Simulation summary

We ran r²SCAN on Mn_Mo at the (211) twin boundary in C11b MoSi2 (solute at its minimum-energy site, area per solute 0.85 nm²) and found that its nearest Si neighbor distance of the Mn solute is 2.44 angstrom, its nearest Mo neighbor distance of the Mn solute is 3.10 angstrom, its Bader partial charge of the Mn impurity atom is 0.21 e, its μ_Hirshfeld(Mn solute) is 1.48 μB and its Voronoi volume of the Mn solute is 13.2 Å³.